Simulation summary

ScZrPt2 in Fm-3m / PBE / energy of formation -1.07 eV per atom
CuSb2As2I in P-1 / r²SCAN / energy of formation -0.06 eV per atom
NaMnS2 in I-42d / r²SCAN / energy of formation -1.02 eV per atom
CsTaB$_{2}$O$_{6}$ in #31 / r2SCAN+rVV10 / energy of formation -2.82 eV per atom
MnPtIn in #194 / r²SCAN / energy of formation -0.49 eV per atom
Cs$_{2}$SbBr$_{6}$ in #225 / r2SCAN+rVV10 / energy of formation -1.33 eV per atom [experiment: Cs2SbBr6 (I41/amd): formation enthalpy -268.3 kcal/mol (298 K)]
La7Pt3 in P63mc / PBE / energy of formation -0.77 eV per atom
Ca$_{3}$Y$_{4}$Te$_{9}$ in #166 / r²SCAN / energy of formation -1.74 eV per atom
Cr$_{3}$B$_{2}$O$_{8}$ in #166 / PBE / energy of formation -1.95 eV per atom
TaNiSi in #189 / r²SCAN / energy of formation -0.61 eV per atom
Rb$_{2}$CrF$_{4}$ in #139 / r2SCAN+U / energy of formation -2.86 eV per atom
BaHfS$_{3}$ in #62 / PBE / energy of formation -1.86 eV per atom
TiTcO$_{4}$ in #113 / r²SCAN / energy of formation -2.49 eV per atom
Cs$_{4}$ZnAs$_{2}$ in #166 / r2SCAN+rVV10 / energy of formation -0.60 eV per atom
Pu$_{3}$Ru$_{2}$Hg in #123 / PBE / energy of formation -0.16 eV per atom
Mn$_{3}$V$_{7}$O$_{10}$ in #10 / r2SCAN+rVV10 / energy of formation -2.16 eV per atom
Sr$_{3}$Fe$_{2}$TeO$_{9}$ in #164 / r2SCAN+U / energy of formation -2.35 eV per atom
HfNi2Be3 in Cmmm, no spin / r²SCAN / energy of formation -0.41 eV per atom
HPOF$_{2}$ in #62 / r2SCAN+rVV10 / energy of formation -2.00 eV per atom
KEuFe$_{4}$As$_{4}$ in #123 / r²SCAN / energy of formation -0.50 eV per atom
EuRu$_{2}$Si$_{2}$ in #139 / PBE / energy of formation -0.77 eV per atom
NbVC$_{2}$ in #166, without spin polarization / r²SCAN / energy of formation -0.54 eV per atom
ordered Rb$_{1.5}$K$_{0.5}$S in #132 / r2SCAN+rVV10 / energy of formation -1.23 eV per atom
Cs$_{2}$AuCrBr$_{6}$ in #139 / r2SCAN+rVV10 / energy of formation -1.25 eV per atom